Calculated properties

[r2SCAN+rVV10] rhombohedral Y₈C₃N (R-3m): crystal density = 4.71 g/cm3, signed distance to the hull of all other phases (positive above) = 12 meV per atom, cohesive energy per atom = 5.87 eV per atom, Fermi-level density of states = 0.50 per eV per atom
[DFT (r2SCAN)] (10-10) hexagonal Ni₁₂Ga₇GeAs₄ surface (P-6m2), without spin polarization: surface formation energy = 1.34 J m⁻²
[r2SCAN+rVV10] trigonal HfTaMoSe₆ (P312): volume = 23.2 Å^3/atom
[DFT (r2SCAN)] tetragonal NbFe₂Rh₃ (P4/mmm): crystal density = 10.12 g/cm3, signed distance to the hull of all other phases (positive above) = 66 meV per atom, cohesive energy per atom = 5.67 eV per atom, Fermi-level density of states = 0.53 per eV per atom
[DFT (r2SCAN)] gallium arsenide: K_0 = 72 GPa [measured: bulk modulus 75 GPa (cubic)]
[r2SCAN+rVV10] triclinic Sn₂GeAs₄ (P1): crystal density = 6.38 g/cm3, signed distance to the hull of all other phases (positive above) = 75 meV per atom, cohesive energy per atom = 3.32 eV per atom, Fermi-level density of states = 0.26 per eV per atom
[DFT (r2SCAN)] (1 1 0) cubic TiV₂In surface (Fm-3m): surface formation energy = 1.67 J m⁻²
[r2SCAN+U] orthorhombic WBO₄ (Amm2): crystal density = 7.39 g/cm3, signed distance to the hull of all other phases (positive above) = 131 meV per atom
[r2SCAN+rVV10] triclinic Hf₂SnO₅ (P-1): crystal density = 8.69 g/cm3, signed distance to the hull of all other phases (positive above) = 61 meV per atom, cohesive energy per atom = 7.09 eV per atom
[DFT (r2SCAN)] CoPt2 (I41/amd): magnetisation μ_0M = 0.77 T, absolute spin polarisation at the Fermi level = 40 %, ferromagnetic stabilization energy relative to the lowest competing magnetic order = 22 meV per magnetic atom
[DFT (r2SCAN)] ZrRu2O5 (P21/c): crystal density = 7.07 g/cm3, signed distance to the hull of all other phases (positive above) = 118 meV per atom, cohesive energy per atom = 6.02 eV per atom, Fermi-level density of states = 0.21 per eV per atom
[DFT (r2SCAN)] hexagonal Cr₂InC (P6₃/mmc): G = 84 GPa, Young's modulus E = 205 GPa
[the RPA on formation and cohesion (on r2SCAN's orbitals)] Sc4SiS3 (I4/mmm): RPA formation energy = -1.75 eV per atom, atomisation energy per atom within the random phase approximation (RPA) = 5.30 eV per atom
[DFT (r2SCAN)] triclinic Ta₂NbO₈ (P-1): volume = 13.3 Å^3/atom
[DFT (r2SCAN)] triclinic LaY₂GaO₆ (P1): net magnetic moment μ = 0.00 μB/atom
[r2SCAN+rVV10] PtO(SeO4) (P-1): crystal density = 7.08 g/cm3, signed distance to the hull of all other phases (positive above) = 130 meV per atom, cohesive energy per atom = 3.81 eV per atom